Computed values

[PBE] ordered Sn0.75Si0.25O2 in C2/m, no. 12: hole mass (harmonic mean over directions) = 1.621 m_e